| crystal | space group | system | theory | net spin moment of the cell [μB] | largest spin moment on one atom [μB] |
|---|---|---|---|---|---|
| orthorhombic In$_{3}$Al$_{3}$B$_{2}$N$_{8}$ | Cmm2 | neutral point defect V$_{N}$ (site 4 of 4), 32-atom simulation cell | r2SCAN+D3(BJ) | 1 | 0.109 |